Calculated properties

Formula & Symmetry & System & Functional & Density of states within about 0.4 eV of the Fermi energy [states/eV per atom] & Applied uniaxial stress (σ > 0 for tension) [GPa] \\
\hline
Bi2Zr3Sb & Cmcm, #63 & -3% strain applied along the [010] axis & PBEsol & 0.652 & -5.735 \\